compound  symmetry  theory  result
AlSe (aluminum monoselenide)  R3m  HSE06+D3(BJ)  theoretical minimum vertical band gap 2.980 eV
IrAgS2  P-3m1  HSE06  theoretical minimum vertical band gap 1.654 eV; hole conductivity effective mass (directional harmonic mean) 0.425 m0